Computed values

formula, symmetry, case, functional, atomic volume [Å³/atom]
GaBrI2, "C2/m, #12", at 3 GPa, LDA, 31.2